DFT results

transition-state theory on r2SCAN+rVV10 run on bare Mo(110), reaction Mo(NMe2)4 → C8H23MoN4* + H* (by C-H scission; Mo(NMe2)4 = tetrakis(dimethylamido)molybdenum) at a full inhibitor layer of acetylacetone (enol) (bound by Hacac → C5H7O2* + ½ H2; 3.3 per nm²), less one molecule per cell,, 1.54 nm² cell, gas at 10 Pa (remark: not checked against measurements; an unconfirmed saddle; assumes that the H is carried off; with estimated vibrations) finished: log10 of the net rate per site in s⁻¹, ignoring competing reactions (150 °C) = -5.4, log10 of the net rate per site in s⁻¹, ignoring competing reactions (250 °C) = -5.4, log10 of the net rate per site in s⁻¹, ignoring competing reactions (350 °C) = -5.4
rev-vdW-DF2 run on cyclo[CCCHCHCHCH]* → CCHCHCHCHC* on Ru(10-11) (remark: this method missed its lab check) finished: activation barrier from the adsorbed reactant = 1.28 eV
HSE run on monoclinic As2Se3 (P21/c), interstitial Ta, with the pure elements as reservoirs (remark: a lower state may be missing; a hybrid suits this metal reservoir poorly; not checked against measurements) finished: formation energy with Fermi level in mid gap = 0.40 eV, most stable charge with Fermi level in mid gap = 1 e, formation energy with Fermi level at valence band top (charge +4) = -1.52 eV, formation energy with Fermi level at valence band top (charge +1) = -0.63 eV, formation energy with Fermi level at valence band top (charge -1) = 1.82 eV
harmonic transition-state theory on rev-vdW-DF2 run on the reaction CH3CH2CH* → CH3CH2C* + H* on Al-terminated RuAl(100) (remark: this method missed its lab check on barriers) finished: log10 of the forward rate constant in s⁻¹ (200 °C) = -1.1, log10 of the forward rate constant in s⁻¹ (300 °C) = 1.4, log10 of the forward rate constant in s⁻¹ (400 °C) = 3.1, log10 of the backward rate constant in s⁻¹ (300 °C, per site at unit coverages) = 6.4
ωB97M-V/SMD//B3LYP-D4 run on aqueous cleavage of the Si-N bond of Si(NH2)3-N(SiH3)2 (a cluster model of silicon nitride) by water (helped by NH4⁺), 3 additional explicit H₂O, etchant at 1 mol L⁻¹, associative reaction path (remark: this method missed its lab check) finished: electronic energy of the reactant complex relative to the separated reactants = -47.7 kJ/mol, electronic energy of the first transition state relative to the separated reactants (Si-O forms and H transfer) = -20.1 kJ/mol, electronic energy of the first intermediate relative to the separated reactants (adduct) = -77.0 kJ/mol, electronic energy of the second transition state relative to the separated reactants (H transfer) = -59.9 kJ/mol, electronic energy of the second intermediate relative to the separated reactants (adduct) = -102.5 kJ/mol, electronic energy of the third transition state relative to the separated reactants (Si-O forms) = -60.2 kJ/mol
ωB97M-V/SMD//B3LYP-D4 with no outer waters run on [Sn(HPO4)(H2O)3] in water, distorted seesaw, singlet, ligand bound by 1 phosphoryl O, protonated at phosphoryl O; ligand, in any protonation state: phosphate finished: Wiberg bond order from Sn to the ligand's phosphoryl O = 0.53, lowest Wiberg bond order from Sn to water = 0.23, highest Wiberg bond order from Sn to water = 0.36
PBE0-D3(BJ)//ωB97X-D3(BJ) run on gas-phase dissociative electron attachment e⁻ + guan → (CH3)2NC(N)NCH(CH3)2⁻ + iPr, parent molecule: the neutral radical of the N,N'-diisopropyl-2-dimethylamidoguanidinato ligand (remark: not checked against measurements) finished: thermochemical threshold energy at 0 K = 1.14 eV
transition-state theory on RPBE//r2SCAN+rVV10 run on bare GaAs(110), reaction Mg (adatom) + Ga (top layer) → Mg (top layer) + Ga (adatom) (an adatom's exchange into the top layer), 1.35 nm² simulation cell (remark: not checked against measurements) finished: log10 of the rate constant of crossing the barrier in s⁻¹ (400 °C) = 5.8, log10 of the rate constant of crossing the barrier in s⁻¹ (550 °C) = 7.1, log10 of the rate constant of crossing the barrier in s⁻¹ (700 °C) = 8.1
HSE run on rutile SnO2 (P4_2/mnm, tetragonal), Cu_Sn defect, most favourable atomic arrangement for each defect charge (remark: the supercell may bias an open shell's anisotropy; not checked against measurements) finished: slope of the formation energy with tensile biaxial strain in the (001) plane (charge -1, Fermi level at the valence band top) = 49 meV/%, slope of the formation energy with tensile strain under uniaxial stress along [100] (charge -1, Fermi level at the valence band top) = 10 meV/%
PBE0-D3(BJ)//ωB97X-D3(BJ) run on gaseous NbF5(PH3), name: pentafluoro(phosphine)niobium (remark: not checked against measurements; DFT may falsely share the charge between the ion's pieces) finished: adiabatic ionization energy (the cation is in loosely held pieces) = 9.61 eV
r2SCAN+rVV10 run on low-cristobalite SiO2(101) carrying 4.9 single silanol (≡Si–OH) sites per nm², etch step (*O)SiF3 + HF(g) → *OH + SiF4(g) (HF breaking the last Si-O back bond), lateral cell size: 1.63 nm² finished: Si-F distance at the transition state (a bond that the reaction forms) = 1.86 Å, O-H distance at the transition state (a bond that the reaction forms) = 1.18 Å, F-H distance at the transition state (a bond that the reaction breaks) = 1.20 Å, Si-O distance at the transition state (a bond that the reaction breaks) = 1.73 Å, lower bound on the transition state's imaginary frequency = 792 cm-1
PBEsol on HSE06 geometries run on wurtzite AlN, Si_N defect, q = +2, S = 3/2, approximately C_3v symmetry finished: net spin on all the Al atoms = 0.66 electrons, net spin on all the N atoms = 1.00 electrons, net spin on all the Si atoms = 1.34 electrons
ωB97M-V/SMD//B3LYP-D4 run on aqueous cleavage of the Si-Cl bond of Si(OSiH3)3-Cl (a cluster model of SiO2 with leftover Cl) by HF, with 3 extra water molecules treated explicitly, 1 mol L⁻¹ etchant, direct pathway involving no adduct (remark: this method missed its lab check) finished: Gibbs energy of the reactant complex relative to the separated reactants (25 °C) = 37.9 kJ/mol, Gibbs energy of the transition state relative to the separated reactants (Si-F forms, Si-Cl breaks and H transfer, 25 °C) = 50.9 kJ/mol, Gibbs energy of the product complex relative to the separated reactants (25 °C) = -21.2 kJ/mol
RPBE ΔSCF on r2SCAN+rVV10 geometries run on bare C54-TiSi2(001), C atom (bonded to H, C and N) of intact adsorbed pyridine, coverage 0.64 per nm² (remark: not checked against measurements; the thin slab distorts; the surface is metastable, as it has a lower form) finished: core-level C 1s binding-energy shift (relative to C bonded to H, N and C in gaseous pyridine, after adding the adsorbate-free surface's work function) = -2.81 eV
r2SCAN+rVV10 run on a shorted capacitor of tetragonal (P4mm) BaTiO3 (001) between RuO2-ended SrRuO3(001) electrodes, 17 cation planes thick, ending in BaO, cubic perovskite SrRuO3 strained to fit the film, abrupt single-domain model, with Ca in place of all the outermost cations at its top interface, polarized toward the top interface, planes counted from the interface that the polarization points away from (remark: not checked against measurements) finished: mean cation Bader charge in cation plane 1 = 1.57 e, mean cation Bader charge in cation plane 2 = 2.29 e, mean cation Bader charge in cation plane 3 = 1.56 e, mean cation Bader charge in cation plane 4 = 2.30 e, mean cation Bader charge in cation plane 5 = 1.56 e, mean cation Bader charge in cation plane 6 = 2.30 e
PBEsol on HSE06 geometries run on diamond cubic Si (Fd-3m), Pt on Si's site next to interstitial F, charge 0, spin 1/2, about Cs symmetry, nucleus: F with 2 Si at 1.72 to 1.85 Å, part of the defect, 3.04 Å from the atom with the most spin (remark: not a gapped ground state in this method; sensitive to the k-mesh) finished: net spin on the atom (in its Voronoi cell) = 0.006 electrons